Simulation summary

r2SCAN on r2SCAN+rVV10 geometries run on clean TiN(100), reacted NiCp2 (split into C5H5Ni (on N) and C5H5 (on Ti)), areal coverage of 0.86 per square nanometer (remark: other products may be lower) finished: work function with the adsorbate present = 3.61 eV
harmonic transition-state theory on RPBE//rev-vdW-DF2 run on decomposition of Si3H8* to SiH3SiH2* + SiH3* on t-MoSi2(112) with Si termination and a precoverage of 2.4 (CH3)3CN/nm², cell cross-section 1.65 nm^2 (remark: the barrier may be too high, as the path starts above the reactants' lowest state; the layer rearranges into a higher form than its reference, and a lower one may exist; only an estimate, as no saddle converged; the reactant is unbound in this method, so this means little) finished: log10 of the forward rate constant in s⁻¹ at 200 °C = -11.1, log10 of the forward rate constant in s⁻¹ at 300 °C = -7.1, log10 of the forward rate constant in s⁻¹ at 400 °C = -4.3
HSE06 + transition-state theory with a kT/h prefactor run on carbon dangling bond back-bonded to three silicon atoms near the interface of Al2O3 with the (0001) face of 4H-SiC, 0.9 Å into the 4H-SiC from interface 2, the C face, (000-1), of 4H-SiC against Al2O3, total charge +1, reaction: C-H → bare C + H in a nearby bond (remark: one path at one site in one model; the bonds that change differ from those named; this method missed its lab check) finished: base-10 logarithm of the reverse rate constant (s⁻¹) including zero-point energy at 125 °C = -18.4, base-10 logarithm of the reverse rate constant (s⁻¹) including zero-point energy at 400 °C = -5.4
rev-vdW-DF2 run on atomic H adsorbed on Ru(0001) precovered with 2.5 (MeCp) per nm², 1.59 nm² cell finished: smallest bond length between H of the adsorbate and Ru of the surface = 1.89 Å